Simulation summary

Calculations on a Fe substitutional on C ($\mathrm{Fe_{C}}$) in 4H-silicon carbide (4H host, uncharged defect, Fe shifted off the k-type C site on relaxation, akin to an interstitial next to a vacancy) with PBEsol (partly with r²SCAN force constants) + T-matrix (remark: not checked against measurements; from a small supercell, whose images affect the defect strongly) yield a resonance frequency for phonon scattering of 3.7 THz.